Computed values

When orthorhombic HfZrNbN3 (space group Imm2, #44) (biaxial ε∥ = +0.8%, (001) plane) is calculated with rev-vdW-DF2, the density of states within about 0.2 eV of the Fermi level is 0.318 states/eV per atom, the energy relative to the unstrained cell is 2.228 meV/atom and the mean in-plane stress, positive in tension is 3.843 GPa. We ran LDA on orthorhombic WVC2 (space group Pmm2, #25) and found that its density of states within about 0.2 eV of the Fermi level is 0.704 states/eV per atom and its mean Fermi velocity is 3.115 10⁵ m/s. We ran LDA (VWN)+SOC on rhombohedral TaS2 (space group R-3m, #166) and found that its density of states within about 0.2 eV of the Fermi level is 0.500 states/eV per atom and its mean Fermi velocity is 5.216 10⁵ m/s. We ran GGA-PBE on ZnCo2Ge (space group Fm-3m) (on the lattice of MnCo2Ge) and found that its density of states within about 0.2 eV of the Fermi level is 0.656 states/eV per atom, its mean Fermi velocity is 2.675 10⁵ m/s, its spin polarisation near the Fermi level is 32.82 % and its largest spin moment on one atom is 0.153 μB. We ran GGA-PBE on tetragonal Ni5Cd4Ga (space group P4/m, #83) and found that its density of states within about 0.2 eV of the Fermi level is 0.585 states/eV per atom. When nickeline (NiAs) (space group P6_3/mmc, #194) (biaxial ε∥ = -1%, (10-10) plane) is calculated with PW91, the density of states within about 0.2 eV of the Fermi level is 0.564 states/eV per atom and the mean Fermi velocity is 5.386 10⁵ m/s. When tetragonal NiCuAl2 (space group P4/mmm, #123) (biaxial ε∥ = +1%, (100) plane) is calculated with GGA-PBE, the density of states within about 0.2 eV of the Fermi level is 0.229 states/eV per atom, the mean Fermi velocity is 9.180 10⁵ m/s, the energy relative to the unstrained cell is 1.395 meV/atom and the mean in-plane stress, positive in tension is 1.809 GPa. We ran LAK on hexagonal NbWS4 (space group P-6m2, #187) and found that its density of states within about 0.2 eV of the Fermi level is 0.446 states/eV per atom. When orthorhombic LaPd (space group Cmcm, #63) is calculated with WC, the density of states within about 0.2 eV of the Fermi level is 0.753 states/eV per atom and the mean Fermi velocity is 4.949 10⁵ m/s. When monoclinic Ta2TiVC4 (space group C2/m, #12) (+2.4% uniaxial strain parallel to [010]) is calculated with optB86b-vdW, the density of states within about 0.2 eV of the Fermi level is 0.425 states/eV per atom. When monoclinic GeC (space group Cm, #8) (+1.2% uniaxial strain parallel to [010]) is calculated with GFN1-xTB (tight binding), the density of states within about 0.2 eV of the Fermi level is 0.172 states/eV per atom, the energy relative to the unstrained cell is 1.460 meV/atom and the uniaxial stress, positive in tension is 2.933 GPa. When hexagonal HfTaN2 (space group P-6m2, #187) is calculated with LDA, the density of states within about 0.2 eV of the Fermi level is 0.313 states/eV per atom and the mean Fermi velocity is 5.045 10⁵ m/s. When cubic CrIr3 (space group Pm-3m, #221) is calculated with revPBE, the density of states within about 0.2 eV of the Fermi level is 0.727 states/eV per atom, the mean Fermi velocity is 5.482 10⁵ m/s, the spin polarisation near the Fermi level is 41.99 % and the largest spin moment on one atom is 1.784 μB. We ran SCAN on TiNiGe2 (space group Pmn21) (-2.25% biaxial strain in the (001) plane) and found that its density of states within about 0.2 eV of the Fermi level is 0.427 states/eV per atom. When hexagonal LaCuSn (space group P6_3/mmc, #194) is calculated with rSCAN (remark: doubtful), the density of states within about 0.2 eV of the Fermi level is 0.209 states/eV per atom. When NaV2S4 (space group P2/m) is calculated with GGA-PBE, the density of states within about 0.2 eV of the Fermi level is 0.607 states/eV per atom, the spin polarisation near the Fermi level is -9.06 % and the largest spin moment on one atom is 0.872 μB.